crystal & system & functional & remark & result \\
\hline
the second transition state in the aqueous cleavage of the Si-P bond of SiF3-PH2 (a cluster model of phosphorus-doped silicon) by OH⁻ & 3 further explicit waters, etchant at 1 mol/L, associative path; at this point: Si-P breaks & ωB97M-V/SMD//B3LYP-D4 & - & Si(central)–P(leaving) Wiberg index 0.12; IAO partial charge of the central Si 2.08 e; q$_{IAO}$(leaving P) -0.68 e \\
m-ZrO$_{2}$ & C$_{i}$, net magnetization 0 μB (q = +2), 1 μB (q = +1) & r2SCAN & one charge is never the lowest (negative U); such barriers missed their lab check, and real ones can be far lower & Marcus barrier for conduction-band electron capture by the +2 charge state 0.00 eV \\